First-principles data

Crystal  Space group  Case  Method  Formation energy from the elements [eV atom⁻¹]  experimental value
orthorhombic KB$_2$H$_7$  Imm2  -  PBE  -0.24  -
orthorhombic K$_2$CuNbS$_4$  Fddd  -  r2SCAN  -1.23  -
monoclinic GeMo$_2$Si$_3$N$_8$  Pm  -  r2SCAN  -0.91  -
monoclinic Gd$_2$MnFeC$_4$  Pm  -  r2SCAN  -0.27  -
orthorhombic V$_2$CrBC$_2$  Cmcm  -  r2SCAN  -0.46  -
wurtzite cadmium sulfide  P6$_3$mc  -  r2SCANh  -0.84  formation enthalpy = -162 kJ/mol (α (hexagonal), 298 K)
TaI5  P63/mmc  -  optB86b-vdW  -0.34  TaI5 (phase not stated): formation enthalpy = -79.7 kcal/mol (298 K)
orthorhombic Ca$_2$InN  Cmcm  -  PBE  -0.69  -
orthorhombic ordered Mg$_{0.5}$Zn$_{0.5}$S  Pna2$_1$  -  PBE  -1.12  -
Ga3O4F  P-3  -  r2SCAN+rVV10  -2.25  -
orthorhombic Pd$_3$Pb$_2$S$_2$  Imma  -  r2SCAN  -0.47  -
orthorhombic MoMn$_2$FeB  Cmcm  -  r2SCAN  -0.20  -
GaVMoO7  Ama2  -  PBE  -2.04  -
trigonal KFe$_3$SiO$_7$  P312  -  r2SCAN  -2.02  -
YFe6Co7  R-3c  -  r2SCAN  -0.09  -
triclinic Ca$_5$Fe$_3$O$_{12}$  P1  -  r2SCAN  -2.32  -
hexagonal Re$_7$B$_3$  P6$_3$mc  -  r2SCAN  -0.24  -
monoclinic CsBiO$_2$  C2/c  -  r2SCANh  -1.43  -
MgPt(OH)6  R3  -  r2SCAN+D3  -1.28  -
orthorhombic CsCdBS$_3$  Aem2  -  r2SCAN  -0.92  -
cubic ZnCoFe$_4$O$_8$  F-43m  -  r2SCAN+U  -1.65  -
tetragonal LaMn$_2$Be$_2$  I4/mmm  -  r2SCAN  0.10  -
orthorhombic Li$_2$PbO$_2$  Pmn2$_1$  -  r2SCAN  -1.64  -
LaMgAs2  P4/nmm  no spin  r2SCAN  -1.08  -